GeSnO4 (P21/c) by PBEsol0+SOC -> calculated band gap 3.69 eV
CaReF6 (R-3) by r2SCAN meta-GGA -> maximum spin magnetic moment on a single atom 1.780 Bohr magnetons
RbOsF6 (R-3m) by HSE12 (remark: doubtful) -> effective mass of electrons 6.08 m_0
Y4ZrCu (P4/mmm), on the lattice of Sc4ZrCu by vdW-DF2 -> DOS near EF (about ±0.2 eV) 1.105 states/eV per atom
HgP2 (Pna2_1), +0.75% uniaxial strain along [001] by GGA-PBEsol -> lowest zone-center optical phonon frequency (negative if imaginary) 41.75 cm-1, mean clamped-ion dielectric constant 13.22, direction-averaged n(0) 3.636
In3TeSeS (P3m1) by HSE06 hybrid DFT -> calculated band gap 0.00 eV
Ba2ZnGe (Fm-3m), on the lattice of Ba2ZnSn by HSE12+SOC (remark: doubtful) -> calculated lowest direct band-gap energy E_dir 0.487 eV
InAsO3 (R3m) by GGA-PBEsol -> static εr 7.9
La2Ni3Ge (P-6m2), -1% biaxial strain in the (0001) plane by HSE06 hybrid DFT (remark: without LO-TO splitting) -> highest Γ-point phonon frequency 240 cm-1
Rb2V2Br3Cl3 (Pm) by r2SCAN meta-GGA (remark: not the ground state; doubtful) -> effective mass of electrons 1.11 m_0
Th2N2Se (P-3m1), -1% uniaxial strain along [1-100] by LAK -> calculated band gap 1.90 eV
Nb2Pd (Fmmm), +0.5% biaxial strain in the (100) plane by r2SCAN meta-GGA -> average volume per atom 16.8 Å³/atom
TiV2MoO6 (R3), +2.4% biaxial strain in the (11-20) plane, other dimensions held by GGA-PBEsol (remark: doubtful; without LO-TO splitting) -> highest Γ-point phonon frequency 572 cm-1
ordered Mg0.25Cd0.5Hg0.25S (I-42m) by PET-OMAD-S (machine-learned potential) -> elastic constant C44 24.68 GPa, isotropic Poisson ratio (VRH) 0.370, longitudinal acoustic velocity (polycrystalline average) 4.039 km s⁻¹, speed of sound (shear waves, polycrystal) 1.834 km s⁻¹, Debye temperature from elastic wave velocities 212.6 K
Mo2IrNi (I4/mmm) by GGA-PBEsol -> DOS near EF (about ±0.2 eV) 0.949 states/eV per atom, avg. Fermi velocity vF 3.297 10⁵ m/s, GH 131.2 GPa, modulus of elasticity (Hill average) 343.4 GPa, elastic constant C11 384.7 GPa, elastic constant C12 268.7 GPa
CaPd2SiAs (I4mm) by TM -> formation energy per atom -0.81 eV atom⁻¹
Na2CdSiSeTe3 (Cm) by SevenNet-l3i5 (machine-learned potential) -> formation energy per atom -0.56 eV atom⁻¹
Al4NPAs2 (P-4m2) by GFN1-xTB (tight binding) -> elastic constant C44 29.04 GPa, isotropic Poisson ratio (VRH) 0.318, empirically predicted hardness HV 4.212 GPa, longitudinal acoustic velocity (polycrystalline average) 5.579 km s⁻¹, speed of sound (shear waves, polycrystal) 2.882 km s⁻¹, Debye temperature from elastic wave velocities 361.9 K
Hf6Sc2In (Immm) by r2SCAN meta-GGA -> avg. distance from Hf to its 12 NNs 3.163 angstrom
NiPdZn2As2 (P-4m2) by r2SCAN meta-GGA -> formation energy per atom -0.29 eV atom⁻¹
KNaS2O5 (P21/m) by BLYP -> effective mass of electrons 1.82 m_0
ordered Ga0.5Al0.5P0.5Sb0.5 (P3m1) by GGA-PBEsol -> formation energy per atom -0.25 eV atom⁻¹
Ba2AgCu (R3m) by GGA-PBEsol -> DOS near EF (about ±0.2 eV) 0.678 states/eV per atom, avg. Fermi velocity vF 3.678 10⁵ m/s, GH 8.22 GPa, modulus of elasticity (Hill average) 21.42 GPa, elastic constant C11 41.92 GPa, elastic constant C12 17.07 GPa
Hg2Zn4S5Se (R3m), +2% biaxial strain in the (0001) plane by CAM-B3LYP -> calculated band gap 4.08 eV